## Cl diffusion along the Σ5(210)[001] STGB in fcc Au
RPBE results
remark: the same calculation in r2SCAN missed its lab check
Em(Cl_Au–V_Au) along [001]: 0.46 eV